Simulation summary

ωB97X-D3(BJ) run on gaseous GeI⁻, triplet, anion of: iodogermylidyne radical finished: internuclear separation R(Ge–I) = 2.676 Å